First-principles data

When ordered Cs0.5Rb0.5CaSb [P4mm, no. 99] is calculated with MACE-MPA-0 (machine-learned potential), the minimum optical phonon frequency ω_min at the Γ point (imaginary modes negative) is 49.18 cm-1.
When BaSrCdBr6 [Imm2, no. 44] is calculated with PET-MAD-S 1.6 (machine-learned potential), the minimum optical phonon frequency ω_min at the Γ point (imaginary modes negative) is -58.71 cm-1.
When AgPb2Br5 [C2/c, no. 15] (at 1 GPa) is calculated with PBEsol, the minimum optical phonon frequency ω_min at the Γ point (imaginary modes negative) is 21.01 cm-1, the relative permittivity ε_r (electronic contribution, averaged over directions) is 6.746 and the n_∞ (orientational average) is 2.597.
When ordered In0.8Al0.2Sb0.6P0.4 [Cm, no. 8] is calculated with PET-OMAD-S (machine-learned potential), the minimum optical phonon frequency ω_min at the Γ point (imaginary modes negative) is 37.72 cm-1.
When Cu7Ge [Fm-3m, no. 225] is calculated with HSE12s, the minimum optical phonon frequency ω_min at the Γ point (imaginary modes negative) is 94.61 cm-1.
When BaAgAu2Zn [I-4m2, no. 119] is calculated with HSE06, the minimum optical phonon frequency ω_min at the Γ point (imaginary modes negative) is 45.04 cm-1.
We ran PBEsol on In2B2AsP3 [Pm, no. 6] and found that its minimum optical phonon frequency ω_min at the Γ point (imaginary modes negative) is 35.65 cm-1.
When Al6PAs4Sb [P3m1, no. 156] (on the lattice of Ga6PAs4Sb) is calculated with PBEsol, the minimum optical phonon frequency ω_min at the Γ point (imaginary modes negative) is 37.55 cm-1.